TASK gives O vacancy with added H near the amorphous SiO2/amorphous InGaZnO4 interface (model 2) (1.3 Å into the a-InGaZnO4 from interface 2) (remark: one site in one model; the glass itself may hold the carrier; the passivant doesn't stay bonded at the defect; its depth differs with its charge; the same calculation in HSE06 missed its lab check) a thermodynamic charge-state transition energy (+3/+1) measured from the valence band top of amorphous InGaZnO4 of 2.10 eV. HISS gives H interstitial near the amorphous Al2O3/amorphous InGaZnO4 interface (1.7 Å from interface 1 in a-InGaZnO4, bonded to 1 O for q = +1 and to 1 Ga + 1 In for q = -1) (remark: one site in one model; one charge is only metastable; the glass itself may hold the carrier; its depth differs with its charge; the same calculation in HSE06 missed its lab check) a thermodynamic charge-state transition energy (+1/-1) measured from the valence band top of amorphous InGaZnO4 of 4.38 eV.